Within HSE06 + spin-orbit coupling, MgBeSi2As4 (I-4) is found to have a undoped carriers of each sign (900 K) of 1.8e+15 per cm³.
Within HSE06 + spin-orbit coupling, ZrGeTeSe3 (Cmc21) is found to have a undoped carriers of each sign (600 K) of 1.2e+16 per cm³ and a undoped carriers of each sign (900 K) of 3.8e+17 per cm³.
TaN (I41md, No. 109) was studied in HSE06 + spin-orbit coupling, where its undoped carriers of each sign (600 K) equals 2.5e+16 per cm³ and its undoped carriers of each sign (900 K) equals 5.8e+17 per cm³.
Ca2In2S5 (P-3m1, No. 164) was studied in r²SCAN + spin-orbit coupling (remark: The undoped crystal's own electrons and holes change the coefficient by 10 μV/K or more up to 10¹⁸ per cm³ at 900 K, and the second set's often at heavier doping and lower temperature too. Those values hang on the gap, and on giving electrons and holes the same relaxation time. r2SCAN usually makes a gap too narrow. HSE06 gives these bands a gap of 1.64 eV), where its undoped carriers of each sign (600 K) equals 8.2e+14 per cm³ and its undoped carriers of each sign (900 K) equals 5.6e+16 per cm³.
Ca3SnH2 (Cmcm, No. 63) was studied in HSE06 + spin-orbit coupling, where its undoped carriers of each sign (300 K) equals 5e+14 per cm³, its undoped carriers of each sign (600 K) equals 2.4e+17 per cm³ and its undoped carriers of each sign (900 K) equals 2.9e+18 per cm³.
HgZnSe2 (Pna21, No. 33) was studied in HSE06 + spin-orbit coupling, where its undoped carriers of each sign (600 K) equals 9e+14 per cm³ and its undoped carriers of each sign (900 K) equals 4.2e+16 per cm³.
Within r²SCAN + spin-orbit coupling, chalcopyrite LiGaTe2 is found to have a undoped carriers of each sign (900 K) of 1.5e+15 per cm³.
Within r²SCAN + spin-orbit coupling, Bi2OS2 (Cmc21, No. 36) (remark: The undoped crystal's own electrons and holes change the coefficient by 10 μV/K or more up to 10¹⁸ per cm³ at 900 K, and the second set's often at heavier doping and lower temperature too. Those values hang on the gap, and on giving electrons and holes the same relaxation time. r2SCAN usually makes a gap too narrow. HSE06 gives these bands a gap of 1.29 eV) is found to have a undoped carriers of each sign (600 K) of 2.5e+15 per cm³ and a undoped carriers of each sign (900 K) of 1.5e+17 per cm³.
Within HSE06 + spin-orbit coupling, Lu2MgGe2 (P4/mbm, No. 127) is found to have a undoped carriers of each sign (300 K) of 1.1e+21 per cm³, a undoped carriers of each sign (600 K) of 1.1e+21 per cm³ and a undoped carriers of each sign (900 K) of 1.2e+21 per cm³.
Zn3In2Te6 (R3, No. 146) was studied in r²SCAN + spin-orbit coupling (remark: The undoped crystal's own electrons and holes change the coefficient by 10 μV/K or more up to 10¹⁸ per cm³ at 900 K, and the second set's often at heavier doping and lower temperature too. Those values hang on the gap, and on giving electrons and holes the same relaxation time. r2SCAN usually makes a gap too narrow. HSE06 gives these bands a gap of 1.25 eV), where its undoped carriers of each sign (600 K) equals 1.6e+15 per cm³ and its undoped carriers of each sign (900 K) equals 9.4e+16 per cm³.
Sr5Te4S (I4/mmm, No. 139) was studied in r²SCAN + spin-orbit coupling, where its undoped carriers of each sign (900 K) equals 6.7e+14 per cm³.
SrGaGeH (P3m1) was studied in r²SCAN + spin-orbit coupling (remark: The undoped crystal's own electrons and holes change the coefficient by 10 μV/K or more up to 10¹⁸ per cm³ at 900 K, and the second set's often at heavier doping and lower temperature too. Those values hang on the gap, and on giving electrons and holes the same relaxation time. r2SCAN usually makes a gap too narrow. HSE06 gives these bands a gap of 0.97 eV), where its undoped carriers of each sign (600 K) equals 2.2e+16 per cm³ and its undoped carriers of each sign (900 K) equals 5.9e+17 per cm³.